| compound | case | theory | remark | result |
|---|---|---|---|---|
| Ru(0001) (clean) | band of the antisymmetric deformation of CH3 bonded to Si (mixed with the antisymmetric deformation of CH3 bonded to Ru and Si; 2 modes per cell) at the reacting site before the step Cl* + SiMe3* → SiMe3Cl (earlier: SiMe3Cl dissociates at its bond to Cl), 1.0 nm² cell | r2SCAN+rVV10 | not checked against measurements | integrated IR absorption intensity per cell, polarised along the surface normal 0.1 km/mol |
| alpha-cristobalite SiO$_2$ (101) surface carrying 4.9 × 10¹⁴ single silanols/cm² | band of the Si-O stretch of OH bonded to Si (mixed with the bend of OH bonded to Si; motion of the slab's own bonds; the lower in wavenumber of 2 such; 7 modes per cell), 1.6 nm² cell | PBEsol | not checked against measurements | integrated IR absorption intensity per cell, polarised along the surface normal 5.9 km/mol |
| β-Si$_3$N$_4$(0001) with 6.0 NH$_2$/nm² and 6.0 NH/nm² | band of the Hf-N stretch of NH2 bonded to Hf (mixed with the rock of NH2 bonded to Hf and Si; motion of the slab's own bonds; one mode per cell) at the reacting site after the step N-HfCl3* + NH3 → N-HfCl2(NH2)* + HCl (earlier: HfCl4 binds at N-H and loses Cl as HCl), 1.5 nm² cell | r2SCAN+rVV10 | not checked against measurements; the product may have lower forms; less sure, as it couples to atoms that were held | integrated IR absorption intensity per cell, polarised along the surface normal 0.9 km/mol |
| H-terminated Si(100)-(2×1) (one H per dimer atom) | band of the antisymmetric C-H stretch of CH3 bonded to N (one mode per cell) at the reacting site after the step Si-H* + Hf(NEtMe)4 → Si-NEtMe* + HfH(NEtMe)3, 1.2 nm² cell | PBEsol | not checked against measurements; the product may have lower forms; rough, from few k-points | IR intensity per cell summed over both in-plane directions 7.5 km/mol |
| diamond(111), with one H on each top C atom | band of the bend of CH bonded to three C (mixed with the motion of the slab's own bonds; 32 modes per cell), 0.9 nm² cell | r2SCAN+rVV10 | not checked against measurements | integrated IR absorption intensity per cell, polarised along the surface normal 0.0 km/mol |
| AlN(10-10) passivated with one NH$_2$ group on every outermost Al and one H atom on every outermost N | band of the skeletal bend at CH2 bonded to C and N (mixed with the antisymmetric Hf-N stretch of N bonded to two C and Hf; skeletal bend at N bonded to two C and Hf; one mode per cell) at the reacting site after the step N-H* + Hf(NEtMe)4 → N-Hf(NEtMe)3* + HNEtMe, 0.9 nm² cell | PBEsol | not checked against measurements; the product may have lower forms; rough, from few k-points | IR intensity per cell summed over both in-plane directions 30 km/mol |
| GaN(10-10) passivated with one NH$_2$ group on every outermost Ga and one H atom on every outermost N | band of the wag of NH2 bonded to Ga (mixed with the rock of NH2 bonded to Ga; 6 modes per cell), 1.0 nm² cell | r2SCAN+rVV10 | not checked against measurements | integrated IR absorption intensity per cell, polarised along the surface normal 15 km/mol |
| hydroxylated monoclinic HfO2(-111), with 2.3 terminal OH and 2.3 bridging OH per nm² | band of the symmetric N-C stretch of CH3 bonded to N (mixed with the rock of CH3 bonded to N; one mode per cell) at the reacting site after the step O-H* + SiMe2(NMe2)2 → O-SiMe2(NMe2)* + HNMe2, 1.3 nm² cell | PBEsol | not checked against measurements; the product may have lower forms | integrated IR absorption intensity per cell, polarised along the surface normal 19 km/mol |
| Ge(100)-(2×1), with one H on each dimer atom | band of the symmetric Hf-N stretch of N bonded to two C and Hf (mixed with the rock of CH3 bonded to N; one mode per cell) at the reacting site after the step Ge-H* + Hf(NMe2)4 → Ge-Hf(NMe2)3* + HNMe2, 1.3 nm² cell | rev-vdW-DF2 | not checked against measurements; the product may have lower forms | integrated IR absorption intensity per cell, polarised along the surface normal 1.6 km/mol |
| amorphous Al2O3 with 7.2 OH per nm² | band of the rock of CH3 bonded to Si (mixed with the antisymmetric Si-C stretch of CH3 bonded to Si; the lower in wavenumber of 2 such; 2 modes per cell) at the reacting site after the step O-H* + SiMe3(NMe2) → O-SiMe3* + HNMe2, 1.1 nm² cell | rev-vdW-DF2 | not checked against measurements; one small patch, and a learned potential made the glass; the product may have lower forms | integrated IR absorption intensity per cell, polarised along the surface normal 11 km/mol |
| hydroxylated w-ZnO(10-10) with terminal OH, bridging OH and H$_2$O coverages of 3.0, 3.0 and 3.0 nm⁻² respectively | band of the bend of OH bonded to three Zn (mixed with the wag of OH2 bonded to Zn; the lower in wavenumber of 2 such; 4 modes per cell), 1.3 nm² cell | PBEsol | not checked against measurements; rough, from few k-points | IR intensity per cell summed over both in-plane directions 900 km/mol |
| H-terminated Si$_{0.5}$Ge$_{0.5}$(100)-(2×1) (one H per dimer atom) | band of the bend of GeH bonded to Ge and two Si (2 modes per cell) at the reacting site before the step Si-H* + Hf(NMe2)4 → Si-Hf(NMe2)3* + HNMe2, 1.2 nm² cell | r2SCAN+rVV10 | not checked against measurements; this method's intensities are noisy on Si and Ge, and weak ones by twofold or more; one random arrangement of the alloy | integrated IR absorption intensity per cell, polarised along the surface normal 0.4 km/mol |